We ran r2SCAN+rVV10 on r2SCAN geometries on the recoil ejection of O from the surface of bare tetragonal SrTiO3(001), TiO2-ended (kick along the outward normal to the O atom, which has 2 O-Sr and 2 O-Ti bonds to the surface and is outermost, 1.21 nm² cell at 0 K) (remark: not checked against measurements) and found that its energy required to fully detach neutral O without re-optimisation of any atomic positions is 8.91 eV.
We ran HSE06 on r2SCAN geometries on the recoil ejection of HfF from the surface of F-bearing amorphous HfO₂, rearranged (kick along the outward normal to the group HfF as a whole, which has 2 Hf-O and 3 Hf-F bonds to the surface and whose Hf lies 1.90 Å below the highest atom, 1.19 nm² cell at 0 K) (remark: not checked against measurements; a learned potential made the glass) and found that its rigid separation energy of neutral HfF from the surface (no atoms relaxed) is 20.33 eV.
When the recoil ejection of F from the surface of clean Al(111) + 10.9 F/nm² (kick along the outward normal to the F atom, which has 1 F-Al bond to the surface and is outermost, 0.83 nm² cell at 0 K) is calculated with PBEsol on r2SCAN geometries (remark: the same calculation in r2SCAN missed its lab check on differences between elements' cohesive energies), the energy required to fully detach neutral F without re-optimisation of any atomic positions is 7.24 eV.
We ran r2SCAN+rVV10 on r2SCAN geometries on the recoil ejection of AlF from the surface of reconstructed OH-terminated amorphous Al₂O₃ surface after OH-to-F exchange at 3.6 nm⁻² (kick along the outward normal to the group AlF as a whole with ligands that it shared with its neighbours, which has 4 Al-O and 1 F-Al bonds to the surface and whose Al lies 2.39 Å below the highest atom, 1.11 nm² cell at 0 K) (remark: not checked against measurements; a learned potential made the glass) and found that its rigid separation energy of neutral AlF from the surface (no atoms relaxed) is 14.00 eV.